[DFT (r2SCAN)] Hf2S3Se, sheet: hole effective mass m_h* harmonically averaged over directions = 0.243 m_e
[MACE-MPA-0 (machine-learned potential)] Na2SiO3 (sodium metasilicate) (space group Cmc2_1, #36): ΔE_f = -2.49 eV/atom [experiment: formation enthalpy -1554.9 kJ/mol (298 K)]
[DFT-PBE] Ti3PbSr2O9 (space group P4/mmm, #123), under 16 GPa pressure: cell volume per atom = 11.4 Å³ per atom
[PBE+D3(BJ)] BaSnNCl (space group R3m): ΔE_f = -0.90 eV/atom
[DFT-PBE] AlGa2P3 (space group Imm2, #44): cell volume per atom = 20.9 Å³ per atom
[DFT-PBEsol] ordered K0.5Na0.5GaO2 (space group P1, #1): crystal density = 4.849 g cm⁻³, ⟨d_NN⟩ = 2.122 Å, a-axis length = 6.063 Å, b = 7.344 Å, cell length c = 7.365 Å
[DFT (r2SCAN)] SnInAg2 (space group P3m1, #156), biaxially strained by -1% in the (0001) plane (remark: doubtful): DOS within ~0.2 eV of E_F = 0.294 states/eV per atom
[DFT-PBE] Hf4ZrNbN6 (space group P3m1), -1.5% biaxial strain in the (0001) plane: DOS within ~0.4 eV of E_F = 0.321 states/eV per atom, mean in-plane stress σ_∥ (positive = tensile) = -7.236 GPa
[DFT-PBE] ordered Cd0.5Hg0.5S0.5Se0.5 (space group R3m, #160): lowest ω_opt(Γ) (< 0 if imaginary) = 28.22 cm^-1
[PBE+D3(BJ)] PtZrS4 (space group P2/m, #10): a-axis length = 5.625 Å, b = 3.609 Å, cell length c = 5.825 Å, crystal density = 5.829 g cm⁻³, ⟨d_NN⟩ = 2.449 Å, conventional-cell β = 92.92 degrees
[DFT (r2SCAN)] Na2Sb2O3S3 (space group R3, #146): ΔE_f = -0.88 eV/atom
[DFT (r2SCAN)] ordered Cd0.5Hg0.5Se (space group P-4m2, #115) (remark: without LO-TO splitting): highest Γ-point phonon frequency = 177 cm^-1